r²SCAN on HSE06 geometries predicts that Tc on the Al site in w-AlN (charge -2, spin 2, about Cs symmetry, nucleus: Al with 4 N at 1.81 to 1.92 Å, 3.27 Å from the atom with the most spin, mean of 2 alike) has a ²⁷Al CQ of -6.65 MHz and a site spin magnetisation (Voronoi-cell integration) of 0.021 electrons.